{"formula": "WVN2", "sg": "P-3m1", "xc": "GGA-PBE", "volume per atom [A^3/atom]": 9.5}